DFT results

Zn2InO2(BO3) [Pbam] by DFT-r2SCAN => volume 10.6 Å³ per atom
Mn4V3TiAs4 [#215] by DFT-PBE => density 6.62 g/cm³, energy above competing phases 206 meV/atom, cohesive energy 4.31 eV/atom, states at Fermi level 0.59 per eV per atom
NiMgLiSb [#216] by DFT-r2SCAN => resistivity at 300 K of a square wire 8 nm wide in r2SCAN 100.4 μΩ cm
LiSbS2 [R-3m] by DFT-PBE => net magnetic moment 0.00 μB per atom
Al2Pd2Ca [#139] by DFT-PBEsol => formation energy -0.75 eV per atom
Ti2Ni2B3C2 [I4/mmm] by DFT-PBE => formation energy -0.36 eV per atom
Ti4In2ON [P-3m1] by phonons alone in PBEsol, at 300 K => mean free path of electrons at 300 K 3.0 nm
AlNa2BS4 [#15] by r²SCAN, of the electrons alone, at long wavelengths => birefringence 0.081, refractive index 2.045